DFT results

compound	symmetry	case	theory	remark	result
amorphous indium gallium zinc oxide with an atomic ratio of In:Ga:Zn = 2:3:1	-	In atom (with a share of the trapped electrons; neighbours O at 2.18, 2.21, 2.22 and 2.22 Å; H at 2.14 Å; nearest metal Ga at 2.60 Å; 1.55 Å from the defect) at an O vacancy holding one H (charge -1; as H on metal; the missing O was bonded to 1 In, 2 Ga and 1 Zn; nearest metals In at 1.6 Å, Ga at 2.0 Å, Ga at 2.1 Å, Zn at 2.7 Å and Ga at 3.5 Å)	r2SCAN ΔSCF	not checked against measurements; a learned potential made the glass; it may ionize in a larger cell; metals trap two of the electrons, and in HSE06 such forms are almost never as stable as charge +1; without the cell's charged background, about 0.2 eV higher per unit of positive charge	core-electron binding energy shift ΔCEBE of In 3d from the In mean in the defect-free film -0.59 eV
amorphous HfO₂ film on amorphous In₃GaZn₂O₈	-	Hf atom (bonded to 6 O at 1.95 to 2.42 Å; 2.2 Å from the defect's centre; 5.0 Å into the amorphous HfO2 from the other interface) at an O vacancy (charge +2; 5.5 Å into the amorphous HfO2 from the interface) in a stack	PBEsol ΔSCF on HSE06 geometries	atoms' shifts narrowly missed their lab check; one small model of the interface; includes a wider rearrangement of the stack; atoms move off their sites; the frozen core made Hf's shifts 21% too large in test molecules	Hf 4f BE shift (reference: mean peak position inside the amorphous HfO₂, defect absent) 0.13 eV; initial-state contribution to the Hf 4f core-level shift relative to the mean line position inside defect-free amorphous HfO₂ 0.09 eV; final-state contribution to the Hf 4f core-level shift relative to the mean line inside defect-free amorphous HfO₂ 0.04 eV
monoclinic ZrO2	P21/c	C on O's site next to F on O's site, charge 0, spin 1/2, on the O site with 4 Zr at a mean 2.21 Å and the O site with 3 Zr at a mean 2.09 Å, about C1 symmetry, nucleus: O with 4 Zr at 2.14 to 2.30 Å, 2.75 Å from the atom with the most spin	PBEsol on HSE06 geometries	this charge is never the stable one; the sign means little, as η is near 1	¹⁷O quadrupole coupling constant -0.64 MHz
α-cristobalite SiO2(101) with 4.9 single silanols per nm²	-	etch step (*O)SiCl3 + HCl(g) + H2O(g) → *OH + H2O(g) + SiCl4(g) (HCl breaking the last Si-O back bond, with H2O as the proton's relay; once the site has reacted with 2 HCl), 1.63 nm² cell	r2SCAN+rVV10	this method missed its lab check on barriers; a higher saddle may lie on the way; the saddle covers only a later part of the step; the saddle covers only part of the step	transition-state energy relative to the separated reactants 0.71 eV; transition-state energy relative to the adsorbed products 1.30 eV
gas-phase reaction RuF₅ + HCl → RuClF₄ + HF	-	-	PW6B95-D3(BJ)//ωB97X-D3(BJ)	the same calculation in ωB97M-V missed its lab check on activation energies	ΔH‡(298 K) from separated reactants on the quartet surface -53.0 kJ/mol
rhombohedral (R3m) InGaZnO₄ in which 4% of the Zn is replaced by Ti ([Ti] = 4.9×10²⁰ cm⁻³)	-	host crystal with unmixed Ga and Zn layers at its undoped r2SCAN lattice constants, regularly spaced neutral dopants, without spin-orbit effects	LAK on r2SCAN geometries	the same calculation in HSE06 missed its lab check	EF − E_VBM 3.068 eV; energy upshift ΔE of the fundamental absorption edge 1.100 eV; optical effective mass of electrons m*_opt 0.428 m_e; unscreened plasma energy ħω_p 1.78 eV
amorphous Al2O3 with 7.2 OH per nm²	-	C atom (in a molecule with no bond to the surface; bonded to H, 2 C and Ru; C-C 1.42 to 1.43 Å, C-Ru 2.19 Å; one of 2 alike) of intact adsorbed tricarbonyl(1,3-cyclohexadiene)ruthenium, coverage 0.90 per nm²	HSE06 ΔSCF on r2SCAN+rVV10 geometries	its lab check passed, but had no case like this; one small patch, and a learned potential made the glass; the surface is metastable, as it has a lower form	C 1s BE (vs. E_vac of the adsorbate-free surface, one-point calibration to experiment) 290.73 eV
CuCl₂ surface with (001) orientation	-	reaction Cu(OiPr)2* → Cu vacancy + Cu(OiPr)2(g) at a top Cu atom (originally bonded to 4 Cl), A = 1.67 nm² per surface cell	r2SCAN+rVV10	not checked against measurements; a lower magnetic state may exist; a state may be metastable	E_des(etch product) 3.18 eV
amorphous indium gallium zinc oxide with an atomic ratio of In:Ga:Zn = 1:2:1	-	In atom (neighbours O at 2.06, 2.12, 2.18, 2.31 and 2.63 Å; H at 1.76 Å; nearest metal Ga at 3.12 Å; 1.76 Å from the defect) at an O vacancy with two H 2.2 and 4.7 Å away (charge +2; as one H on metal and a hydroxyl; the missing O was bonded to 2 In, 1 Ga and 1 Zn; the metals nearest to the vacant site are Zn at 2.0 Å, Ga at 2.1 Å, In at 2.5 Å, In at 2.9 Å and Ga at 3.2 Å)	LAK ΔSCF on r2SCAN geometries	not checked against measurements; a learned potential made the glass; without the cell's charged background, about 0.2 eV higher per unit of positive charge	core-electron binding energy shift ΔCEBE of In 3d from the In mean in the defect-free film 0.08 eV
amorphous gallium zinc oxide with an atomic Ga:Zn ratio of 1:5	-	Zn atom (bonded to 4 O at 1.94 to 2.07 Å) (the lower in coupling of 2 such), defect-free, melt-quenched sample 4	LAK on r2SCAN geometries	such values missed their lab check; a learned potential made the glass	⁶⁷Zn quadrupole coupling constant (C_Q) 13.6 MHz
bilayer of α-In2Se3-type Ga2Te3 (fourfold side up) on α-In2Se3-type Ga2Te3 (fourfold side down) in AbBcA CaBbC stacking	-	bottom-up stacking notation, uppercase anions	optB86b-vdW	not checked against measurements; rough, as the gap is nearly or fully closed; a layer's own planes slip at some shifts, so it may keep its form only by symmetry	valence band edge Ev relative to the vacuum above the top surface -4.460 eV; CBM energy referenced to the top-surface vacuum level -4.610 eV
pseudomorphic aluminum on the bare (100) face of cubic-phase TaN	-	overlayer coverage Θ = 1 monolayer	r2SCAN+rVV10	depends on the slab's thickness, as the crystal is unstable; includes a change of the substrate itself; a soft, vacancy-free slab, unlike the real crystal	electron work function 3.25 eV; net Bader charge per atom of the first layer 0.50 e
silicon vacancy close to the Si(001)/Si₄O₅N₂ interface	-	Si side of interface 1, 3.4 Å in, site bound to 4 Si	HSE06 hybrid DFT	one site in one model	net magnetic moment (spin only) in charge state +1 1 μ_B; minimum Si–Si distance across the vacancy (q = +1) 2.87 Å; largest local magnetic moment by Hirshfeld analysis, on Si, charge state +1 0.50 μ_B
AlN (wurtzite), B content 12.5% and Gd content 12.5% of cation sites	-	fully relaxed, one Al₃₆B₆Gd₆N₄₈ SQS, uniform switching through the layered hexagonal (P6_3/mmc) structure	r2SCAN+rVV10	not checked against measurements	ΔEsw (switching barrier) 291.7 meV per formula unit; energy of the switched state referenced to the as-built state, dopants staying on the same sites -21.3 meV per formula unit
perovskite SrZrO₃ with 1 W substituting for Zr and 1 Sr vacancy per 8 formula units	-	zero-stress geometry in P1, lowest-energy atomic arrangement found, axes chosen so that apc ≤ bpc ≤ cpc	DFT (PBEsol)	not checked against measurements; the cell is polar, so this may be a frozen ferroelectric's response; includes local shifts around the defects	ionic polarization P_ion (nominal charges) 7.3 μC cm⁻²
wurtzite GaN	P63mc	Sc on Ga's site next to interstitial N, charge 0, C1 but nearly Cs symmetry, local vibrational mode: the highest of 3, mainly a stretch of N-N	r2SCAN meta-GGA	-	mode kinetic energy fraction on the defect N 0.59; mode kinetic energy fraction on N at 1.34 Å from the defect's N 0.40; tilt of the defect N atom's oscillation direction away from the c-axis 88 deg